DFT results

We ran r2SCAN on a complex of Se replacing As and a H interstitial defect in GaAs (q = 0) and found that its q_Bader(Ga) for one atom 0.8 Å from the defect center is 0.74 e, its mean QTAIM charge q(As) of 3 atoms 2.5 Å from the centre of the defect is -0.67 e, its mean QTAIM charge q(Ga) of 3 atoms 4.0 Å from the centre of the defect is 0.70 e, its mean QTAIM charge q(Ga) of 3 atoms 4.1 Å from the centre of the defect is 0.73 e and its mean QTAIM charge q(As) of 4 atoms 4.7 Å from the centre of the defect is -0.65 e.